DFT results

According to r²SCAN, Zn3SSe2 in #156 has a crystallographic density Dx of 4.930 g/cc, an avg. NN distance rNN of 2.397 Å, a lattice parameter a of 3.936 Å, a unit-cell parameter c of 19.39 Å and a mean distance d_avg of the 4 nearest atoms from the Zn site of 2.415 Å.
At the PET-MAD-S 1.6 (machine-learned potential) level, ScGaN2 in #156 (-3% strain applied along the [1-100] axis) shows a minimum optical phonon frequency ω_min at the Γ point (imaginary modes negative) of 141.7 cm⁻¹.
At the LDA level, TiIr5P in #123 (at the lattice parameters of TiPt5P) shows an average DOS within approximately ±0.2 eV of the Fermi level of 0.596 states/eV per atom.
At the HSE level, Al3BP4 in P-4m2 shows a calculated minimum direct energy gap of 1.743 eV.
According to LDA, CdAs2 in #98 (-1.5% strain applied along the [110] axis) has a strain energy of 1.130 meV atom⁻¹ and an applied uniaxial stress (σ > 0 for tension) of -0.995 GPa.
According to SevenNet-0 (machine-learned potential), Mg2YFe2 in I4/mmm has a stiffness matrix element C44 of 3.88 GPa and a Poisson's ratio (Voigt–Reuss–Hill average) of 0.432.
At the PBEsol+D3 level, CdAlB4 in #71 (at the lattice parameters of MgAlB4) shows an average DOS within approximately ±0.2 eV of the Fermi level of 0.130 states/eV per atom.
At the PET-OMat-S (machine-learned potential) level, Au4In3 in #139 shows a formation energy of -0.15 eV per atom.